We ran DFT (r2SCAN) on L10 PtZn (P4/mmm, tetragonal) and found that its average net Bader charge per Pt atom is -0.67 e and its average net Bader charge per Zn atom is 0.67 e.
We ran DFT (r2SCAN) on YAuGe (P6̄2m, hexagonal) and found that its interband part of Im ε(ω) at a photon energy of 0.5 eV is 22, its interband part of Im ε(ω) at a photon energy of 0.75 eV is 18, its interband part of Im ε(ω) at a photon energy of 1 eV is 24, its interband part of Im ε(ω) at a photon energy of 1.25 eV is 26, its interband part of Im ε(ω) at a photon energy of 1.5 eV is 24 and its interband part of Im ε(ω) at a photon energy of 2 eV is 20.
When BaCeO₂Cl (P4mm, tetragonal) is calculated with r²SCAN+U, the E(VB) − E(VB−1) in the spin channel of the valence-band maximum is 2.65 eV and the absolute VBM↑–VBM↓ separation is 2.78 eV.
We ran DFT (r2SCAN) on YRh4Ge2 (Pnma) and found that its atomic volume is 15.5 A^3/atom.
We ran r²SCAN+rVV10 shifted to the HSE06 gap on Ba₃In₂P₄ (C2/c, monoclinic) and found that its refractive index at 589 nm at 35° to the c axis is 3.34, its index of refraction at 35° to the a-axis for a wavelength of 589 nm is 3.52 and its RI at 589 nm (along b) is 3.83.
We ran hybrid DFT (HSE06) on reedmergnerite (NaSi₃BO₈) and found that its computed E_gap is 7.17 eV.
We ran r²SCAN+rVV10 on K2La2PaS6 (C2/m) and found that its E above hull is 57 meV/atom, its cohesive energy per atom is 5.34 eV atom⁻¹, its density ρ is 3.86 g/cm^3 and its formation energy with SOC is -2.097 eV atom⁻¹.
When Fr₅Ce₂F₁₂ (C2/m, monoclinic) is calculated with r²SCAN+U, the magnetic moment is 0.05 Bohr magnetons per atom.
When RbTl(BF₄)₂ (R3̄m, rhombohedral) is calculated with DFT (r2SCAN), the E above hull is 11 meV/atom, the cohesive energy per atom is 4.89 eV atom⁻¹, the density ρ is 4.10 g/cm^3 and the formation energy with SOC is -3.015 eV atom⁻¹.
We ran DFT (r2SCAN) on Y3RhIr2Zn3 (P-62m) and found that its Fermi-level density of states g(E_F) in the presence of SOC is 0.44 per eV per atom and its E_coh (SOC) is 4.58 eV atom⁻¹.
When In₅GaS₇ (P2₁/m, monoclinic) is calculated with r²SCAN with spin–orbit coupling, the VB spin splitting is 0.00 meV, the valence-band spin-splitting coefficient α is 0.00 eV Å, the conduction-band spin splitting is 0.00 meV and the spin-splitting coefficient α for conduction electrons is 0.00 eV Å.
We ran DFT (r2SCAN) on Y₆Si₂SeS₃ (C2/m, monoclinic) and found that its average net Bader charge per Y atom is 1.76 e, its average net Bader charge per Si atom is -2.12 e, its average net Bader charge per Se atom is -1.52 e and its average net Bader charge per S atom is -1.59 e.
We ran DFT (r2SCAN) on Hf3Ga2Al2 (Immm) and found that its CIE 1976 lightness is 76, its CIELAB red-green coordinate a* is -1, its CIELAB b* (+ yellow, − blue) is 1 and its CIELAB chroma C* is 2.
When MgCu₅Zn₇ (Imm2, orthorhombic) is calculated with DFT (r2SCAN), the R at λ = 450 nm is 74 %, the R at λ = 550 nm is 80 %, the R at λ = 633 nm is 80 % and the R at λ = 650 nm is 79 %.
When Sr4Pd (I4/mmm) is calculated with r²SCAN+rVV10, the atomic volume is 45.2 A^3/atom.
When Cu5Al2Te7 (C2) is calculated with r²SCAN+rVV10, the average net Bader charge per Cu atom is 0.22 e, the average net Bader charge per Al atom is 1.94 e and the average net Bader charge per Te atom is -0.71 e.
We ran DFT (r2SCAN) on Nb₄C₂BiS (P6̄m2, hexagonal) and found that its ρλ figure of merit along the worst transport axis is 22.1 ×10⁻¹⁶ Ω m².
We ran r²SCAN+rVV10 on C₁₁H₁₅N₃O₇ (P1̄, triclinic) and found that its m_h* (6° from a) is 21 m_e.
When HfZr₂Bi₃ (Cmcm, orthorhombic) is calculated with r²SCAN+rVV10, the atomic volume is 24.8 A^3/atom.
When MgPd4Au4 (I4/mmm) is calculated with DFT (r2SCAN) (remark: metallic, and in good metals electrons carry most of the heat), the bulk/shear modulus ratio is 3.31, the v_l is 3.93 km s⁻¹, the shear-wave speed c_s is 1.83 km s⁻¹, the mean sound velocity v_m is 2.06 km s⁻¹, the T_D is 242 K and the minimum phonon thermal conductivity is 0.66 W m⁻¹ K⁻¹.
When Zr₂Pt₉Sb (P4/mmm, tetragonal) is calculated with DFT (r2SCAN), the average QTAIM atomic volume of Zr is 11.4 Å3, the average QTAIM atomic volume of Pt is 17.6 Å3 and the average QTAIM atomic volume of Sb is 15.9 Å3.
When MgIrSn₄ (I4/mcm, tetragonal) is calculated with DFT (r2SCAN), the Ir 5d PDOS per atom integrated over occupied states is 8.2, the iridium 5d band centre (filled states only, Fermi level at zero) is -3.36 eV, the Sn 5s PDOS per atom integrated over occupied states is 1.6, the tin 5s band centre (filled states only, Fermi level at zero) is -7.51 eV, the Sn 5p PDOS per atom integrated over occupied states is 2.7 and the tin 5p band centre (filled states only, Fermi level at zero) is -3.89 eV.
We ran DFT (r2SCAN) on Pt₃Cu₄Zn (Immm, orthorhombic) and found that its formation energy per atom is -0.26 eV atom⁻¹.
We ran DFT (r2SCAN) on Sr₂Cu₃InGa₄ (P4̄m2, tetragonal) and found that its Cu 3d PDOS per atom integrated over occupied states is 9.7, its copper 3d band centre (filled states only, Fermi level at zero) is -3.11 eV, its In 5s PDOS per atom integrated over occupied states is 1.0, its indium 5s band centre (filled states only, Fermi level at zero) is -6.18 eV, its In 5p PDOS per atom integrated over occupied states is 2.3 and its indium 5p band centre (filled states only, Fermi level at zero) is -3.35 eV.